AgF6Fr2Ga (Fm-3m), neutral F vacancy (V_{F}), 30-atom cell
functional: HSE06
remark: doubtful
net spin moment of the cell: 0.500 μB
largest spin moment on one atom: 0.144 μB

Lu2ScAlO6 (R3), Pb substituting for Sc, 1 in 4
functional: PBEsol
net spin moment of the cell: 0.926 μB
largest spin moment on one atom: 0.157 μB

CoAg3C6N6 (P-31m), neutral N-on-C antisite, 32-atom cell
functional: PBEsol
net spin moment of the cell: 1 μB
largest spin moment on one atom: 0.480 μB

high-pressure clinoenstatite (MgO3Si), C replacing O (C_{O}) (4-fold site), 4.17% C
functional: PBEsol
net spin moment of the cell: 2 μB
largest spin moment on one atom: 0.929 μB

juangodoyite C2CuNa2O6, Pb replacing Na (Pb_{Na}), 1 in 8
functional: r2SCAN
net spin moment of the cell: 3 μB
largest spin moment on one atom: 0.619 μB

Ca2O4Sn (Pbam), Mg replacing Sn (Mg_{Sn}), 1 in 4
functional: r2SCAN
net spin moment of the cell: 2 μB
largest spin moment on one atom: 0.437 μB

rock-salt CrN (Fm-3m), Pd replacing Cr (Pd_{Cr}), 1 in 16
functional: HISS
remark: not the ground state; doubtful
net spin moment of the cell: 46 μB

ilmenite-type NiO3Ti, F replacing O (F_{O}), 1 in 24
functional: PBEsol
remark: not the ground state
net spin moment of the cell: 15 μB
largest spin moment on one atom: 1.478 μB

LaO3Y (P6/mmm), N replacing O (N_{O}), 1 in 18
functional: r2SCAN+D3(BJ)-ATM
net spin moment of the cell: 1 μB
largest spin moment on one atom: 0.758 μB

CuF6NaRb2 (Fm-3m), Cd replacing Cu (Cd_{Cu}), 1 in 4
functional: PBEsol+SOC
remark: doubtful: the moment doesn't fit the electron count, so bands are partly filled on this k-mesh
net spin moment of the cell: 5.824 μB
largest spin moment on one atom: 1.000 μB
largest orbital moment on one atom, in size: 0.092 μB

KNaRb4Sb2 (P-6m2), Sn replacing Sb (Sn_{Sb}) (next to 3 K and 8 Rb), 1 in 8
functional: WC
remark: doubtful: the moment doesn't fit the electron count, so bands are partly filled on this k-mesh
net spin moment of the cell: 1.25 μB
largest spin moment on one atom: 0.663 μB

MgPt3O8 (R-3m), neutral Cu interstitial, 48-atom cell
functional: r2SCAN+D3(BJ)
remark: doubtful
net spin moment of the cell: 0.998 μB
largest spin moment on one atom: 0.426 μB

zinc-blende AlN, Hf replacing Al (Hf_{Al}), 3.7% Hf
functional: TPSSh
remark: doubtful
net spin moment of the cell: 0.250 μB
largest spin moment on one atom: 0.049 μB

2H-BaNiO3 (P6_3/mmc), Cd replacing Ni (Cd_{Ni}), 1 in 6
functional: vdW-DF
net spin moment of the cell: 1.99 μB
largest spin moment on one atom: 0.230 μB

FeLa2LiO6 (R-3), Al replacing O (Al_{O}), 1 in 24
functional: r2SCAN
remark: not the ground state
net spin moment of the cell: 17 μB
largest spin moment on one atom: 3.926 μB

Y2VO5 (C2/c), N substituting for O (site 2 of 5), 1 in 20
functional: r2SCAN+D3(BJ)
net spin moment of the cell: 3 μB
largest spin moment on one atom: 0.752 μB

pyrochlore Mn2O7Sc2, Cd replacing Sc (Cd_{Sc}), 1 in 8
functional: TM
net spin moment of the cell: 23 μB
largest spin moment on one atom: 2.777 μB

Cr2GeMnSe6 (R3), neutral Se vacancy (V_{Se}) (site 2 of 2), 30-atom cell
functional: HSE06
net spin moment of the cell: 31.67 μB
largest spin moment on one atom: 4.376 μB

2H-MoSe2 (P6_3/mmc), Na replacing Mo (Na_{Mo}), 1 in 8
functional: rVV10
remark: doubtful: the moment doesn't fit the electron count, so bands are partly filled on this k-mesh
net spin moment of the cell: 2.132 μB
largest spin moment on one atom: 0.436 μB

Cl6LaNa3 (R-3), neutral Na vacancy (V_{Na}) (site 1 of 2), 30-atom cell
functional: PBEsol
net spin moment of the cell: 1 μB
largest spin moment on one atom: 0.145 μB

Mg3CdO4 (Pmn21), Na substituting for Mg (site 2 of 2), 1 in 12
functional: B1WC
net spin moment of the cell: 1 μB
largest spin moment on one atom: 0.160 μB

Mg2GeSiO6 (P21/c), neutral Si vacancy, 40-atom cell
functional: LMBJ
net spin moment of the cell: 4 μB
largest spin moment on one atom: 0.765 μB

Zn2SnSe4 (I-4), V substituting for Sn, 1 in 5
functional: vdW-DF
net spin moment of the cell: 1 μB
largest spin moment on one atom: 1.074 μB

open-framework Si (Si24) (Cmcm), Na substituting for Si (site 2 of 3), 1 in 36
functional: r2SCAN+rVV10
net spin moment of the cell: 1 μB
largest spin moment on one atom: 0.233 μB

wolframite-type O4WZn, Ti replacing W (Ti_{W}), 1 in 4
functional: PBEsol
remark: doubtful: the moment doesn't fit the electron count, so bands are partly filled on this k-mesh
net spin moment of the cell: 1.892 μB
largest spin moment on one atom: 0.260 μB

LuO4V (C2/c), Te replacing vanadium (Te_{V}), 1 in 4
functional: vdW-DF2
net spin moment of the cell: 1.002 μB
largest spin moment on one atom: 0.200 μB

CaCrO7P2 (P-1), neutral O vacancy (V_{O}) (site 1 of 7), 44-atom cell
functional: LDA
remark: not the ground state
net spin moment of the cell: 16 μB
largest spin moment on one atom: 4.031 μB

Li2CdGeS4 (Pmn21), neutral Li-on-Ge antisite, 32-atom cell
functional: r2SCAN+D3(BJ)-ATM
net spin moment of the cell: 1 μB
largest spin moment on one atom: 0.240 μB

GaIn3Se4 (R3m), Br replacing Se (Br_{Se}) (site 3 of 4), 1 in 16
functional: rVV10
remark: doubtful
net spin moment of the cell: 0.407 μB
largest spin moment on one atom: 0.043 μB

LaScTl2Se4 (P2/m), Cd substituting for Tl (site 2 of 2), 1 in 8
functional: mBJ
net spin moment of the cell: 1 μB
largest spin moment on one atom: 0.262 μB

Cd5MgS2Se4 (R3), In replacing Cd (In_{Cd}) (next to 1 S and 3 Se), 1 in 10
functional: r2SCAN
remark: doubtful: the moment doesn't fit the electron count, so bands are partly filled on this k-mesh
net spin moment of the cell: 0.778 μB
largest spin moment on one atom: 0.180 μB

SrH2O2 (Pnma), K substituting for Sr, 1 in 8
functional: rSCAN
net spin moment of the cell: 1 μB
largest spin moment on one atom: 0.199 μB